Simulation summary

We ran r2SCAN+rVV10 on 180° domain wall on (100) in ferroelectric orthorhombic Pca2_1 Hf0.5Zr0.5O2 with Mg substituted for Hf at the wall (tetragonal sense reversed at the wall, polar layers in step, cation planes alternating along c, q = -2, defect at (0, 0, 0) of the non-polar parent cell, 51 Å²/defect of wall, moving wall with O passing the cation plane) (remark: not checked against measurements; the wall slides freely from some places; uncorrected for its images' field, which can attract the wall) and found that its overall energy barrier for the domain wall to pass the defect, easier direction is 0.374 eV and its overall activation energy for the domain wall to cross the defect, harder direction is 0.474 eV.